| formula | system | theory | remark | Hf 4f7/2 XPS binding energy referred to the vacuum level of the surface before adsorption and calibrated to a single measured peak [eV] |
|---|---|---|---|---|
| hydroxylated (-111) surface of monoclinic HfO2 with 2.3 terminal and 2.3 bridging OH groups per nm² | Hf atom (in C5H5Hf; bonded to 5 C, and to 3 O of the surface) of the adsorbed product of the step O-H* + (O)2Hf(C5H5)(NMe2)* → (O)3Hf(C5H5)* + HNMe2 (earlier: HfCp(NMe2)3 binds at O-H and loses NMe2 as HNMe2, then the grafted group loses NMe2 as HNMe2 to another O-H), adsorbed at an areal density of 0.76/nm² | PBEsol ΔSCF on r²SCAN+rVV10 geometries | its lab check passed, but had no case like this; its calibration, in a metal, may not carry over; the product may have lower forms; less sure for a transition metal in a compound | 20.94 |